Computed values

| compound | case | functional | remark | minimum N–host separation [Å] | N coordination number |
|---|---|---|---|---|---|
| an extra N atom in amorphous W64B20N16 | mean over cells, at the most stable site | DFT-r2SCAN | a most stable site has a host atom moved to another place, and a lower one may have been missed; a learned potential made the glass | 2.04 | 5 |